With harmonic transition-state theory on optB88-vdW//rev-vdW-DF2, we obtain for the surface reaction between MoO2Br2* and AlH2* giving AlH2Br* and MoO2Br* on molybdenum (110) (remark: the same calculation in rev-vdW-DF2 missed its lab check on barriers; only an estimate, as no saddle converged) a log10 of the forward rate constant in s⁻¹ (200 °C, per site at unit coverages) of 4.4, a log10 of the forward rate constant in s⁻¹ (300 °C, per site at unit coverages) of 5.8, a log10 of the forward rate constant in s⁻¹ (400 °C, per site at unit coverages) of 6.7 and a log10 of the backward rate constant in s⁻¹ (300 °C, per site at unit coverages) of 7.4. With harmonic transition-state theory on rev-vdW-DF2, we obtain for the surface reaction CHCHCHCHCHO_ads → CHCHCHCHCO_ads + H_ads on single-crystal Rh(111) (remark: this method missed its lab check on barriers) a log10 of the forward rate constant in s⁻¹ (200 °C) of 10.7, a log10 of the forward rate constant in s⁻¹ (300 °C) of 11.1, a log10 of the forward rate constant in s⁻¹ (400 °C) of 11.4 and a log10 of the backward rate constant in s⁻¹ (300 °C, per site at unit coverages) of 6.1. With harmonic transition-state theory on optB88-vdW//rev-vdW-DF2, we obtain for the reaction BOCH(CH2N(CH3)2)(CH3)* → dmap* + B* on Cu(111) (dmap: 1-dimethylamino-2-propoxide) (remark: the same calculation in rev-vdW-DF2 missed its lab check on barriers) a log10 of the forward rate constant in s⁻¹ (200 °C) of -16.5, a log10 of the forward rate constant in s⁻¹ (300 °C) of -11.4, a log10 of the forward rate constant in s⁻¹ (400 °C) of -7.8 and a log10 of the backward rate constant in s⁻¹ (300 °C, per site at unit coverages) of 6.8. With harmonic transition-state theory on optB88-vdW//rev-vdW-DF2, we obtain for the reaction CO* → C* + O* on Ru(10-15) precovered with 14.8 O per nm² (1.35 nm² cell) (remark: the same calculation in rev-vdW-DF2 missed its lab check on clean surfaces' barriers; the barrier may be too high, as the path starts above the reactants' lowest state; the surface itself rearranges; the layer rearranges into a higher form than its reference, and a lower one may exist; the search may have missed a lower arrangement of the layer) a log10 of the forward rate constant in s⁻¹ (200 °C) of -21.2, a log10 of the forward rate constant in s⁻¹ (300 °C) of -15.4, a log10 of the forward rate constant in s⁻¹ (400 °C) of -11.4 and a log10 of the reaction probability per collision from the gas (300 °C, if the layer doesn't block it) of -21.5. With harmonic transition-state theory on rev-vdW-DF2, we obtain for the reaction Ti(NH3)Cl3* → Ti(HCl)(NH2)Cl2* on N/Ti-terminated TiN(100) (remark: this method missed its lab check on barriers; further bonds break past the saddle) a log10 of the forward rate constant in s⁻¹ (200 °C) of -4.2, a log10 of the forward rate constant in s⁻¹ (300 °C) of -1.1, a log10 of the forward rate constant in s⁻¹ (400 °C) of 1.1 and a log10 of the backward rate constant in s⁻¹ (300 °C) of 9.2. Calculations on the reaction CH3N(CH3)CH2CN(CH3)CH3* → CH3N(CH3)CCH2* + N(CH3)2* on Al/Ni-terminated NiAl(110) with harmonic transition-state theory on r²SCAN+rVV10//rev-vdW-DF2 (remark: the same calculation in rev-vdW-DF2 missed its lab check on barriers) yield a log10 of the forward rate constant in s⁻¹ (200 °C) of 7.2, a log10 of the forward rate constant in s⁻¹ (300 °C) of 8.5, a log10 of the forward rate constant in s⁻¹ (400 °C) of 9.4 and a log10 of the backward rate constant in s⁻¹ (300 °C, per site at unit coverages) of 5.5. Calculations on CNH2* -> NH2* + C* at the Si-terminated tetragonal MoSi2 (112) surface with harmonic transition-state theory on r²SCAN+rVV10//rev-vdW-DF2 (remark: the same calculation in rev-vdW-DF2 missed its lab check on barriers) yield a log10 of the forward rate constant in s⁻¹ (200 °C) of 0.4, a log10 of the forward rate constant in s⁻¹ (300 °C) of 2.5 and a log10 of the forward rate constant in s⁻¹ (400 °C) of 4.0. With harmonic transition-state theory on optB88-vdW//rev-vdW-DF2, we obtain for the surface reaction CCHCHCCCHO* + O* ⟶ CCHCHCCCO* + OH* on the Ir(211) slab (remark: the same calculation in rev-vdW-DF2 missed its lab check on barriers) a log10 of the forward rate constant in s⁻¹ (200 °C, per site at unit coverages) of -3.7, a log10 of the forward rate constant in s⁻¹ (300 °C, per site at unit coverages) of -0.8, a log10 of the forward rate constant in s⁻¹ (400 °C, per site at unit coverages) of 1.3 and a log10 of the backward rate constant in s⁻¹ (300 °C, per site at unit coverages) of 0.3. Calculations on the surface reaction COOH_ads → COH_ads + O_ads on single-crystal Co(0001) with harmonic transition-state theory on rev-vdW-DF2 (remark: this method missed its lab check on barriers) yield a log10 of the forward rate constant in s⁻¹ (200 °C) of 3.8, a log10 of the forward rate constant in s⁻¹ (300 °C) of 5.3, a log10 of the forward rate constant in s⁻¹ (400 °C) of 6.4 and a log10 of the backward rate constant in s⁻¹ (300 °C, per site at unit coverages) of 0.6. With harmonic transition-state theory on r²SCAN+rVV10//rev-vdW-DF2, we obtain for the conversion of AlBr* + H* to Al* + HBr* over the tungsten (110) surface (remark: the same calculation in rev-vdW-DF2 missed its lab check on barriers; probably too high; no saddle, and the path may rise further) a log10 of the forward rate constant in s⁻¹ (200 °C, per site at unit coverages) of -12.1, a log10 of the forward rate constant in s⁻¹ (300 °C, per site at unit coverages) of -7.4, a log10 of the forward rate constant in s⁻¹ (400 °C, per site at unit coverages) of -4.1 and a log10 of the backward rate constant in s⁻¹ (300 °C, per site at unit coverages) of 12.8. With harmonic transition-state theory on rev-vdW-DF2, we obtain for the elementary step SiHI2* → SiI2* + H* over the silicon-terminated (021) facet of C49-phase TiSi2 (axis convention a < c < b) (remark: this method missed its lab check on barriers; the surface itself rearranges; a lower path, on which other bonds change too, may exist) a log10 of the forward rate constant in s⁻¹ (200 °C) of 7.6, a log10 of the forward rate constant in s⁻¹ (300 °C) of 8.5 and a log10 of the forward rate constant in s⁻¹ (400 °C) of 9.2. Calculations on CH3N(C)CH2CNC* dissociation into CH3N(C)CH2C* and CN* on Ni(111) with harmonic transition-state theory on rev-vdW-DF2 (remark: this method missed its lab check on barriers) yield a log10 of the forward rate constant in s⁻¹ (200 °C) of 8.8, a log10 of the forward rate constant in s⁻¹ (300 °C) of 9.6, a log10 of the forward rate constant in s⁻¹ (400 °C) of 10.2 and a log10 of the backward rate constant in s⁻¹ (300 °C, per site at unit coverages) of 5.6. Calculations on the reaction Co(CH3N(CH2)CH2CH2N(CH3)CH3)Cl2* → CoCl2* + CH3N(CH2)CH2CH2N(CH3)CH3* on Si-terminated CoSi2(111) with harmonic transition-state theory on r²SCAN+rVV10//rev-vdW-DF2 (remark: the same calculation in rev-vdW-DF2 missed its lab check on barriers; the saddle has no imaginary mode on a rigid slab; the saddle is mainly another motion than the bond's breaking) yield a log10 of the forward rate constant in s⁻¹ (200 °C) of 13.0, a log10 of the forward rate constant in s⁻¹ (300 °C) of 13.1, a log10 of the forward rate constant in s⁻¹ (400 °C) of 13.1 and a log10 of the backward rate constant in s⁻¹ (300 °C, per site at unit coverages) of 8.6. Calculations on SiH2F2* → SiH2F* + F* on the Si-terminated tetragonal WSi2(112) surface with harmonic transition-state theory on RPBE//rev-vdW-DF2 yield a log10 of the forward rate constant in s⁻¹ (200 °C) of 3.2, a log10 of the forward rate constant in s⁻¹ (300 °C) of 4.5, a log10 of the forward rate constant in s⁻¹ (400 °C) of 5.5, a log10 of the backward rate constant in s⁻¹ (300 °C, per site at unit coverages) of -3.3 and a log10 of the reaction probability per collision from the gas (300 °C) of -11.6. With harmonic transition-state theory on r²SCAN+rVV10//rev-vdW-DF2, we obtain for scission of HCO* into CH* and O* on the (011) face of IrSi terminated by Si (axes b < a < c) (remark: the same calculation in rev-vdW-DF2 missed its lab check on barriers) a log10 of the forward rate constant in s⁻¹ (200 °C) of -1.9, a log10 of the forward rate constant in s⁻¹ (300 °C) of 0.7, a log10 of the forward rate constant in s⁻¹ (400 °C) of 2.6 and a log10 of the backward rate constant in s⁻¹ (300 °C, per site at unit coverages) of 9.5. Calculations on CHNH* dissociation to CH* + NH* on Mo5Si3(110)-Si with harmonic transition-state theory on r²SCAN+rVV10//rev-vdW-DF2 (remark: the same calculation in rev-vdW-DF2 missed its lab check on barriers) yield a log10 of the forward rate constant in s⁻¹ (200 °C) of 3.4, a log10 of the forward rate constant in s⁻¹ (300 °C) of 5.2, a log10 of the forward rate constant in s⁻¹ (400 °C) of 6.4 and a log10 of the backward rate constant in s⁻¹ (300 °C, per site at unit coverages) of -3.9. With harmonic transition-state theory on optB88-vdW//rev-vdW-DF2, we obtain for splitting of chemisorbed CHNH into adsorbed CNH and a hydrogen adatom on Al-terminated θ-CuAl2(001) (remark: the same calculation in rev-vdW-DF2 missed its lab check on barriers) a log10 of the forward rate constant in s⁻¹ (200 °C) of -1.8, a log10 of the forward rate constant in s⁻¹ (300 °C) of 0.8, a log10 of the forward rate constant in s⁻¹ (400 °C) of 2.6 and a log10 of the backward rate constant in s⁻¹ (300 °C, per site at unit coverages) of 7.9. With harmonic transition-state theory on optB88-vdW//rev-vdW-DF2, we obtain for the reaction Al(CH3O)I* → Al(CH3O)* + I* on Al-terminated Al3Ta(110) (remark: the same calculation in rev-vdW-DF2 missed its lab check on barriers; the surface itself rearranges) a log10 of the forward rate constant in s⁻¹ (200 °C) of 4.3, a log10 of the forward rate constant in s⁻¹ (300 °C) of 5.7 and a log10 of the forward rate constant in s⁻¹ (400 °C) of 6.7. With harmonic transition-state theory on rev-vdW-DF2, we obtain for the reaction Ru(C6H6)(chd)* → Ru(chd)* + C6H6* on Al-terminated RuAl(100) (chd: 1,3-cyclohexadiene) (remark: this method missed its lab check on barriers; only an estimate, as no saddle converged) a log10 of the forward rate constant in s⁻¹ (200 °C) of -2.8, a log10 of the forward rate constant in s⁻¹ (300 °C) of -0.1, a log10 of the forward rate constant in s⁻¹ (400 °C) of 1.9, a log10 of the backward rate constant in s⁻¹ (300 °C, per site at unit coverages) of -21.4 and a log10 of the reaction probability per collision from the gas (300 °C) of -12.2. With harmonic transition-state theory on rev-vdW-DF2, we obtain for *Al(CH3CH(CH2)CH3)2(Me-amd) → *Al(CH3CH(CH2)CH3)2 + *Me-amd over CoAl(110) (Al/Co-terminated) (Me-amd: N,N'-dimethylacetamidinate) (remark: this method missed its lab check on barriers; the program warned about an electronic state) a log10 of the forward rate constant in s⁻¹ (200 °C) of 11.3, a log10 of the forward rate constant in s⁻¹ (300 °C) of 11.6 and a log10 of the forward rate constant in s⁻¹ (400 °C) of 11.8. With harmonic transition-state theory on rev-vdW-DF2, we obtain for AlH(N(CH3)3)(a) → AlH(a) + N(CH3)3(a) on mixed Al/Sc-terminated Al3Sc (111) (remark: this method missed its lab check on barriers) a log10 of the forward rate constant in s⁻¹ (200 °C) of 7.8, a log10 of the forward rate constant in s⁻¹ (300 °C) of 8.8, a log10 of the forward rate constant in s⁻¹ (400 °C) of 9.5 and a log10 of the backward rate constant in s⁻¹ (300 °C, per site at unit coverages) of 8.3. With harmonic transition-state theory on rev-vdW-DF2, we obtain for SiH2I(ads) → SiH2(ads) + I(ads) on NiSi(111) with mixed Ni/Si termination (remark: this method missed its lab check on barriers) a log10 of the forward rate constant in s⁻¹ (200 °C) of 10.8, a log10 of the forward rate constant in s⁻¹ (300 °C) of 11.1, a log10 of the forward rate constant in s⁻¹ (400 °C) of 11.4 and a log10 of the backward rate constant in s⁻¹ (300 °C, per site at unit coverages) of 6.5. Calculations on the reaction Zr(N(CH3)2)* → Zr* + N(CH3)2* on Si-terminated ZrSi2(021) (axes c < a < b) with harmonic transition-state theory on optB88-vdW//rev-vdW-DF2 (remark: the same calculation in rev-vdW-DF2 missed its lab check on barriers; the barrier may be too low, as DFT didn't follow the whole path) yield a log10 of the forward rate constant in s⁻¹ (200 °C) of -3.6, a log10 of the forward rate constant in s⁻¹ (300 °C) of -1.0, a log10 of the forward rate constant in s⁻¹ (400 °C) of 0.9 and a log10 of the backward rate constant in s⁻¹ (300 °C, per site at unit coverages) of 2.4. With harmonic transition-state theory on r²SCAN+rVV10//rev-vdW-DF2, we obtain for the reaction Mo((CH3)3CN)2(N(CH3)2)2* + H* → Mo((CH3)3CN)2(N(CH3)2)* + HN(CH3)2* on Si-terminated Mo3Si(110) (remark: the same calculation in rev-vdW-DF2 missed its lab check on barriers; a lower path, on which other bonds change too, may exist) a log10 of the forward rate constant in s⁻¹ (200 °C, per site at unit coverages) of 1.8, a log10 of the forward rate constant in s⁻¹ (300 °C, per site at unit coverages) of 4.1, a log10 of the forward rate constant in s⁻¹ (400 °C, per site at unit coverages) of 5.6 and a log10 of the backward rate constant in s⁻¹ (300 °C, per site at unit coverages) of -5.8. Calculations on Mo((CH3)3CNH)(NH3)* dissociation to Mo(NH3)* + (CH3)3CNH* on β-Mo2N(001) (Mo/N-terminated) with harmonic transition-state theory on r²SCAN+rVV10//rev-vdW-DF2 (remark: the same calculation in rev-vdW-DF2 missed its lab check on barriers) yield a log10 of the forward rate constant in s⁻¹ (200 °C) of 6.3, a log10 of the forward rate constant in s⁻¹ (300 °C) of 7.6, a log10 of the forward rate constant in s⁻¹ (400 °C) of 8.5 and a log10 of the backward rate constant in s⁻¹ (300 °C, per site at unit coverages) of 9.3. Calculations on the elementary step CO2* + * → CO* + O* on Al3Ti(110) with Al termination with harmonic transition-state theory on r²SCAN+rVV10//rev-vdW-DF2 (remark: the same calculation in rev-vdW-DF2 missed its lab check on barriers) yield a log10 of the forward rate constant in s⁻¹ (200 °C) of 12.3, a log10 of the forward rate constant in s⁻¹ (300 °C) of 12.5, a log10 of the forward rate constant in s⁻¹ (400 °C) of 12.6, a log10 of the backward rate constant in s⁻¹ (300 °C, per site at unit coverages) of -2.3 and a log10 of the reaction probability per collision from the gas (300 °C) of 0.0. Calculations on the reaction Ru(acac)* → Ru* + acac* on Ru/Si-terminated CsCl-type RuSi(110) (acac: acetylacetonate) with harmonic transition-state theory on RPBE//rev-vdW-DF2 yield a log10 of the forward rate constant in s⁻¹ (200 °C) of -3.3, a log10 of the forward rate constant in s⁻¹ (300 °C) of -0.5, a log10 of the forward rate constant in s⁻¹ (400 °C) of 1.5 and a log10 of the backward rate constant in s⁻¹ (300 °C, per site at unit coverages) of 12.9. With harmonic transition-state theory on RPBE//rev-vdW-DF2, we obtain for the reaction CH3OH* → CH3O* + H* on Al/Rh-terminated RhAl(110) a log10 of the forward rate constant in s⁻¹ (200 °C) of 8.1, a log10 of the forward rate constant in s⁻¹ (300 °C) of 8.9, a log10 of the forward rate constant in s⁻¹ (400 °C) of 9.5, a log10 of the backward rate constant in s⁻¹ (300 °C, per site at unit coverages) of 4.7 and a log10 of the reaction probability per collision from the gas (300 °C) of -6.0.